{"formula": "monoclinic AuBi₃O₆", "sg": "P2/m", "xc": "DFT-PBEsol", "remark": "doubtful", "calculated band gap [eV]": 1.14}
{"formula": "Cu2Cr3TaS8", "sg": "R-3m", "xc": "HSE12", "remark": "not the ground state; doubtful", "calculated band gap [eV]": 0.60}